First-principles data

2H-molybdenum diselenide, substitutional Mn on the Mo site (Mn_Mo); DD-RSH-CAM; Mn–Se nearest-neighbour bond length for charge +1 2.52 Å; off-center distance of the Mn dopant, charge state +1 0.01 Å; Mn–Se nearest-neighbour bond length for charge 0 2.52 Å; off-center distance of the Mn dopant, charge state 0 0.09 Å; Mn–Se nearest-neighbour bond length for charge -1 2.51 Å; off-center distance of the Mn dopant, charge state -1 0.04 Å